Computed values

Q: What does PET-OMat-S (machine-learned potential) give for VTaN2 (space group Imm2)?
A: The lowest zone-centre optic mode frequency (negative when imaginary) is 273.8 cm^-1.

Q: What does DFT-PBEsol give for calcite CaCO3 (space group R-3c) (+1.6% biaxial strain in the (0001) plane)?
A: The lowest zone-centre optic mode frequency (negative when imaginary) is 102.6 cm^-1, the average κL at room temperature is 3.463 W m⁻¹ K⁻¹, the in-plane (⊥ c) lattice thermal conductivity at room temperature is 3.497 W m⁻¹ K⁻¹, the κL,c(300 K) is 3.396 W m⁻¹ K⁻¹ and the Tr(κL)/3 at room temperature with zero isotopic mass variance is 3.476 W m⁻¹ K⁻¹.
Measurements on unstrained CaCO3 (R-3c) find a thermal conductivity of 4.64 W/(m K) (in the basal plane, 273 K). Measurements on unstrained CaCO3 (calcite, R-3c) find a thermal conductivity of 4.5 W/(m K) (298 K, orientation average from single-crystal values) and a thermal conductivity of 5.44 W/(m K) (single crystal, along c, 273 K).